DFT results

crystal	case	functional	remark	harmonic wavenumber [cm⁻¹]	harmonic wavenumber ν̃ of the deuterated analogue (D instead of H) [cm⁻¹]
amorphous SiO₂ surface with 4.1 OH groups per nm²	band of the Si-O stretch of O bonded to Hf and Si (mixed with the Si-O stretch of OH bonded to Si; the higher in wavenumber of 2 such; one mode per cell) at the reacting site after the step O-H* + (O)2Hf(C5H5)(NMe2)* → (O)3Hf(C5H5)* + HNMe2 (earlier: HfCp(NMe2)3 binds at O-H and loses NMe2 as HNMe2, then the grafted group loses NMe2 as HNMe2 to another O-H), simulation cell of 1.5 nm²	r2SCAN+rVV10	such values missed their lab check in r2SCAN+rVV10; one small patch, and a learned potential made the glass; the product may have lower forms	1022	1017